HSE06 ΔSCF on r2SCAN+rVV10 geometries gives a surface Mg atom (bonded to 4 O, and to F and C of the adsorbate; 0.1 Å above the adsorbate-free surface's top heavy atom) beside reacted CF2 (split into CO (with O from the slab, on Mg) and 2 × F (on Mg)) on clean (100) surface of MgO (surface coverage 0.71 nm⁻²) (remark: its lab check passed, but had no case like this; its calibration, in a metal, may not carry over; other products may be lower) a BE(Mg 2p3/2) relative to E$_{vac}$ of the surface prior to adsorption (single-line experimental calibration) of 54.20 eV.